First-principles data

Formula  Space group  System  Method  Remark  Result
CsBiN  #12  -  LDA  -  density of states within about 0.4 eV of the Fermi level 0.644 states/eV per atom
Ca2Cu4ZnGe3  #115  -  LDA  -  density of states within about 0.4 eV of the Fermi level 0.406 states/eV per atom
Hf5Te4  #87  tin on the hafnium site (13-fold site), 1 in 15  optB88-vdW  -  density of states within about 0.4 eV of the Fermi level 0.543 states/eV per atom
Fe5Al8  #217  tin on the aluminum site (11-fold site), 1 in 16  GGA-PBEsol  -  density of states within about 0.4 eV of the Fermi level 0.581 states/eV per atom; spin polarisation near the Fermi level -51.89 %; net spin moment of the cell 14.28 μB; largest spin moment on one atom 1.925 μB
Pd3Au2AgSn6  C2/m  Ga substituting for Sn (next to 2 Ag, 1 Au and 3 Pd), 1 in 18  GGA-PBEsol  -  density of states within about 0.4 eV of the Fermi level 0.358 states/eV per atom
CaPt3B  #6  neutral boron-on-platinum antisite (12-fold site), 30-atom cell  HSE03  -  density of states within about 0.4 eV of the Fermi level 0.251 states/eV per atom
RuPdAs  #216  germanium on the arsenic site, 1 in 16  LDA  -  density of states within about 0.4 eV of the Fermi level 0.533 states/eV per atom
CaScNi2Al4  #38  cadmium on the calcium site, 1 in 4  GGA-PBEsol  -  density of states within about 0.4 eV of the Fermi level 0.477 states/eV per atom
UOTe  #129  neutral vacancy on the uranium sublattice, 24-atom cell  GGA-PBEsol  doubtful  density of states within about 0.4 eV of the Fermi level 1.501 states/eV per atom; spin polarisation near the Fermi level 83.15 %
CaPtGa6  #123  -  rev-vdW-DF2  -  density of states within about 0.4 eV of the Fermi level 0.292 states/eV per atom
W2Mo2P5As3  #8  -  r²SCAN  -  density of states within about 0.4 eV of the Fermi level 0.193 states/eV per atom
Ir2Pt6GeSi7  #6  neutral platinum self-interstitial, 32-atom cell  HSE06  -  density of states within about 0.4 eV of the Fermi level 0.150 states/eV per atom
Ti10Si7  #162  neutral silicon self-interstitial, 34-atom cell  GGA-PBEsol  -  density of states within about 0.4 eV of the Fermi level 0.655 states/eV per atom
Ta2NbWS8  #156  -  LDA  -  density of states within about 0.4 eV of the Fermi level 0.515 states/eV per atom
Sn2GeSi9  P3m1  neutral Sn vacancy (next to 3 Ge and 1 Si), 48-atom cell  r²SCAN  -  density of states within about 0.4 eV of the Fermi level 0.159 states/eV per atom
TiTaAl2  #123  zinc on the aluminum site, 1 in 16  r²SCAN  -  density of states within about 0.4 eV of the Fermi level 0.564 states/eV per atom
Ca3Ni4Cu4  I-42m  Ag substituting for Cu, 1 in 12  BLYP  -  density of states within about 0.4 eV of the Fermi level 0.647 states/eV per atom
Mg3Y2Au2  Cmmm  -  HISS+SOC  -  density of states within about 0.4 eV of the Fermi level 0.403 states/eV per atom
Hf2NbSb  #123  tantalum on the niobium site, 25% Ta  LDA  -  density of states within about 0.4 eV of the Fermi level 0.693 states/eV per atom
GdRu4Sn6  #121  antimony on the tin site (site 1 of 2), 16.7% Sb  GGA-PBEsol  doubtful: the average over energy may be far from the value at the Fermi level itself, and can even change the other way  density of states within about 0.4 eV of the Fermi level 0.323 states/eV per atom
Sr2Ni2As2N  #12  -  HISS  -  density of states within about 0.4 eV of the Fermi level 0.383 states/eV per atom
YGaAl2  #123  -  r²SCAN  -  density of states within about 0.4 eV of the Fermi level 0.317 states/eV per atom
Y2RuPt3Ga4  #115  neutral vacancy on the gallium sublattice (site 1 of 3), 30-atom cell  BEEF-vdW  -  density of states within about 0.4 eV of the Fermi level 0.516 states/eV per atom
TaW5  #12  neutral tantalum-on-tungsten antisite (site 1 of 3), 36-atom cell  r²SCAN  -  density of states within about 0.4 eV of the Fermi level 0.373 states/eV per atom